Computed values

Within r²SCAN, Ti4VSe8 in C2/m is found to have a density of electronic states at εF of 0.44 per eV per atom.
LiCrHfS4 in Imma was studied in r²SCAN, where its minimum lithium–sulfur bond distance d_min equals 2.38 Å, its minimum chromium–sulfur bond distance d_min equals 2.44 Å and its minimum hafnium–sulfur bond distance d_min equals 2.54 Å.